According to GGA-PBEsol, ordered LaAl0.75Ga0.25 (space group C2/m, no. 12) has a formation energy of -0.45 eV per atom. According to OFR2, a neutral Ni interstitial in Ca2Pd3NiAs4 (space group P-4m2) (30-atom cell) has a density of states within about 0.4 eV of the Fermi level of 0.490 states/eV per atom. According to r²SCAN+D3(BJ)-ATM, a neutral Te antisite on the S site (site 1 of 3) in Zn6S3Se2Te (space group Cm, no. 8) (36-atom simulation cell, with respect to the elemental phases) has a formation energy of 1.20 eV. According to GGA-PBEsol, a neutral Ga monovacancy (site 2 of 3) in ordered In0.25Ga0.75As (space group P3m1, no. 156) (periodic cell with 32 atoms) has a calculated gap between filled and empty levels of 0.000 eV. According to r²SCAN, a (010)-oriented surface of CaMgPd (space group Pnma, no. 62) (8.6 Å slab) has a work function of 3.29 eV. At the HSEsol level, a two-dimensional structure of TiSn3S2Se6 shows an electron affinity of 5.72 eV. According to r²SCAN, a neutral C antisite on the N site in Sc4CN (space group P2/m, no. 10) (24-atom simulation cell, with respect to the elemental phases) has a formation energy of 2.49 eV. At the r²SCAN level, Mo-site Nb (site 2 of 3) in TiMo3Ga2C2 (space group P3m1, no. 156) (1/12 substitution) shows a substitution energy of -0.94 eV. At the r²SCAN level, Sc-site Mg in Sc3RhGa3Si2 (space group P31m, no. 157) (1/9 substitution) shows a lattice constant a of 6.562 Å, a lattice constant c of 4.046 Å, a mean distance from the doped site to its 15 nearest neighbours of 3.072 Å and a change in volume per atom of -0.081 %. According to GGA-PBEsol, MoPd4 (space group R-3m, no. 166) has a density of states within about 0.4 eV of the Fermi level of 1.149 states/eV per atom. At the LDA level, a (110)-oriented surface of Ta2VMo3 (space group P4/mmm, no. 123) (8.9 Å slab) shows a work function of 4.48 eV. According to r²SCAN, a neutral Y-on-Pd antisite in Y2PdAuAl4 (space group Amm2) (32-atom cell) has a density of states within about 0.4 eV of the Fermi level of 0.356 states/eV per atom. At the HSE06 level, LaInZnSe3 (space group P21/m, no. 11) shows a calculated band gap of 1.72 eV. According to r²SCAN, Mo-site Mg (6-fold site) in Mo3B2 (space group P4/mbm, no. 127) (doped with 16.7% magnesium) has a lattice constant a of 6.020 Å, a lattice constant c of 3.164 Å, a mean distance from the doped site to its 6 nearest neighbours of 2.428 Å and a change in volume per atom of 0.504 %. According to rVV10, a sheet of VTe2H (space group R3m) (1 layer) has a calculated band gap of 0.84 eV. According to GGA-PBEsol, a neutral Ti antisite on the Sr site (site 2 of 2) in Sr3NbTi2O9 (space group P-3m1, no. 164) (30-atom simulation cell, with respect to the elemental phases) has a formation energy of 4.04 eV. At the SCAN level, Pb7S2Se2Te3 (space group C2/m, no. 12) shows a calculated widest gap near the Fermi level of 0.718 eV and a calculated gap between filled and empty levels of 0.718 eV. According to WC, Al2S2Te (space group I41md, no. 109) has a hole mass (harmonic mean over directions) of 1.639 m_e. According to r²SCAN, the (010) surface of σ-Ni2P2O7 (space group P21/c) (14.7 Å film) (remark: not the ground state) has a largest spin moment on one atom of 1.734 μB. At the HSE06 level, Te-site I in Pt2Te (space group P63/mmc, no. 194) (1/8 substitution) shows a substitution energy of 1.46 eV. According to HSE06, Cu2WO5 (space group C2/m, no. 12) has a calculated gap between filled and empty levels of 2.977 eV and a largest spin moment on one atom of 0.771 μB. According to GGA-PBEsol, a (110)-oriented surface of HfPd2Cu (space group P4/mmm, no. 123) (7.1 Å slab) has a density of states within about 0.2 eV of the Fermi level of 0.363 states/eV per atom. According to WC, a (11-20)-oriented surface of MgSc2Pd4Sn (space group R-3m, no. 166) (11.4 Å slab) has a work function of 3.68 eV. At the r²SCAN+rVV10 level, ordered Hf0.5Ti1.5Al (space group P-3m1, no. 164) shows a density of states within about 0.4 eV of the Fermi level of 0.916 states/eV per atom.